Calculated properties

## AsGa<sub>8</sub>P<sub>7</sub> (R3, No. 146), ε<sub>biax</sub> = +2% in the (0001) plane
GFN1-xTB (tight binding) results
E(ε) − E(0): 5.930 meV/atom
average in-plane stress (σ<sub>xx</sub> + σ<sub>yy</sub>)/2 (tensile > 0): 2.162 GPa

## Ga<sub>4</sub>SSe<sub>2</sub>Te (P3m1, No. 156), ε<sub>biax</sub> = -2.4% in the (0001) plane
RPBE+D3 results
E(ε) − E(0): 10.26 meV/atom
average in-plane stress (σ<sub>xx</sub> + σ<sub>yy</sub>)/2 (tensile > 0): -2.673 GPa

## NaNbS<sub>2</sub> (P6<sub>3</sub>/mmc, No. 194), ε<sub>biax</sub> = -3.6% in the (10-10) plane
r2SCAN meta-GGA results
E(ε) − E(0): 28.46 meV/atom
average in-plane stress (σ<sub>xx</sub> + σ<sub>yy</sub>)/2 (tensile > 0): -7.237 GPa

## Se<sub>2</sub>Te<sub>3</sub>Zn<sub>5</sub> (R3m, No. 160), ε<sub>biax</sub> = -1.2% in the (0001) plane
MACE-MPA-0 (machine-learned potential) results
E(ε) − E(0): 2.477 meV/atom
average in-plane stress (σ<sub>xx</sub> + σ<sub>yy</sub>)/2 (tensile > 0): -1.224 GPa

## SiSn (F-43m, No. 216), ε<sub>biax</sub> = -4.5% in the (111) plane, all other strains zero
PET-MAD-S 1.6+D3(BJ) (machine-learned potential) results
E(ε) − E(0): 53.96 meV/atom
average in-plane stress (σ<sub>xx</sub> + σ<sub>yy</sub>)/2 (tensile > 0): -7.889 GPa

## CdMgSSe (P3m1, No. 156), ε<sub>biax</sub> = -1.2% in the (10-10) plane
vdW-DF-cx results
E(ε) − E(0): 1.492 meV/atom
average in-plane stress (σ<sub>xx</sub> + σ<sub>yy</sub>)/2 (tensile > 0): -0.778 GPa

## BaO<sub>6</sub>PbTi<sub>2</sub> (Pmm2, No. 25), ε<sub>biax</sub> = +0.8% in the (010) plane
DFT (PBEsol) results
E(ε) − E(0): 0.735 meV/atom
average in-plane stress (σ<sub>xx</sub> + σ<sub>yy</sub>)/2 (tensile > 0): 1.461 GPa

## MoSeTe (P-6m2, No. 187), ε<sub>biax</sub> = -4.5% in the (0001) plane, all other strains zero
r²SCAN+D3(BJ) results
E(ε) − E(0): 62.10 meV/atom
average in-plane stress (σ<sub>xx</sub> + σ<sub>yy</sub>)/2 (tensile > 0): -10.71 GPa

## NbW2IrO8 (Cmmm, No. 65), +3.38% shear strain between [100] and [010]
DFT (PBE) results
E(ε) − E(0): 1.876 meV/atom
shear component of the stress tensor: 1.455 GPa

## Ga4P3As (Amm2), +2.25% uniaxial strain along [100]
DFT (PBEsol) results
E(ε) − E(0): 4.121 meV/atom
σ<sub>uniaxial</sub> (tensile > 0): 2.801 GPa

## Cu<sub>2</sub>GeTe<sub>4</sub>Zn (I-42m, No. 121), ε<sub>biax</sub> = +1.6% in the (001) plane
PET-OMat-S (machine-learned potential) results
E(ε) − E(0): 2.637 meV/atom
average in-plane stress (σ<sub>xx</sub> + σ<sub>yy</sub>)/2 (tensile > 0): 0.908 GPa

## diamond (C), ε<sub>biax</sub> = -0.5% in the (001) plane
DFT (PBE) results
E(ε) − E(0): 1.107 meV/atom
average in-plane stress (σ<sub>xx</sub> + σ<sub>yy</sub>)/2 (tensile > 0): -5.842 GPa

## chalcopyrite CuAlSe2 (I-42d), +3% biaxial strain in the (001) plane
DFT (PBE) results
E(ε) − E(0): 8.548 meV/atom
average in-plane stress (σ<sub>xx</sub> + σ<sub>yy</sub>)/2 (tensile > 0): 2.087 GPa

## HfO<sub>6</sub>SiSn (P2, No. 3), ε<sub>biax</sub> = +1% in the (001) plane
DFT (PBE) results
E(ε) − E(0): 0.966 meV/atom
average in-plane stress (σ<sub>xx</sub> + σ<sub>yy</sub>)/2 (tensile > 0): 0.880 GPa

## 2H-WSe2 (P63/mmc), -4.5% biaxial strain in the (0001) plane
r²SCAN+rVV10 results
E(ε) − E(0): 69.67 meV/atom
average in-plane stress (σ<sub>xx</sub> + σ<sub>yy</sub>)/2 (tensile > 0): -12.87 GPa

## Fe<sub>2</sub>PdRu (P4/mmm, No. 123), ε<sub>biax</sub> = +0.75% in the (100) plane
MACE-MPA-0 (machine-learned potential) results
remark: not the ground state
E(ε) − E(0): 0.283 meV/atom
average in-plane stress (σ<sub>xx</sub> + σ<sub>yy</sub>)/2 (tensile > 0): 0.481 GPa

## Ni<sub>3</sub>PtSi<sub>4</sub> (Pmc2<sub>1</sub>, No. 26), under uniaxial strain of +2% in the [100] direction, other dimensions fixed
SevenNet-l3i5 (machine-learned potential) results
E(ε) − E(0): 3.352 meV/atom
σ<sub>uniaxial</sub> (tensile > 0): 4.106 GPa

## C<sub>2</sub>Hf<sub>5</sub>N<sub>3</sub> (C2/m, No. 12), ε<sub>biax</sub> = -3% in the (001) plane
MACE-MPA-0 (machine-learned potential) results
E(ε) − E(0): 43.05 meV/atom
average in-plane stress (σ<sub>xx</sub> + σ<sub>yy</sub>)/2 (tensile > 0): -20.49 GPa

## Bi<sub>2</sub>SeTe (P3m1, No. 156), ε<sub>biax</sub> = +2.25% in the (0001) plane
PBE+D3(BJ) results
E(ε) − E(0): 6.371 meV/atom
average in-plane stress (σ<sub>xx</sub> + σ<sub>yy</sub>)/2 (tensile > 0): 1.490 GPa

## AlCl3 (C2/m), -1.5% biaxial strain in the (001) plane
PBE+D3(BJ) results
E(ε) − E(0): 3.301 meV/atom
average in-plane stress (σ<sub>xx</sub> + σ<sub>yy</sub>)/2 (tensile > 0): -1.531 GPa

## GaAl2PAs2 (Cm), -0.75% biaxial strain in the (001) plane
SevenNet-0+D3(BJ) (machine-learned potential) results
E(ε) − E(0): 0.903 meV/atom
average in-plane stress (σ<sub>xx</sub> + σ<sub>yy</sub>)/2 (tensile > 0): -0.882 GPa

## Al<sub>5</sub>GaN<sub>6</sub> (P31m, No. 157), ε<sub>biax</sub> = +2% in the (11-20) plane
SevenNet-l3i5 (machine-learned potential) results
E(ε) − E(0): 9.996 meV/atom
average in-plane stress (σ<sub>xx</sub> + σ<sub>yy</sub>)/2 (tensile > 0): 7.281 GPa

## orthorhombic tridymite (O<sub>2</sub>Si) (C222<sub>1</sub>, No. 20), ε<sub>biax</sub> = -1% in the (001) plane
non-SCC DFTB (tight binding) results
E(ε) − E(0): 0.629 meV/atom
average in-plane stress (σ<sub>xx</sub> + σ<sub>yy</sub>)/2 (tensile > 0): -0.726 GPa

## AlN<sub>4</sub>Sc<sub>3</sub> (Cmmm, No. 65), +2% [001] uniaxial strain
r2SCAN meta-GGA results
E(ε) − E(0): 5.108 meV/atom
σ<sub>uniaxial</sub> (tensile > 0): 7.559 GPa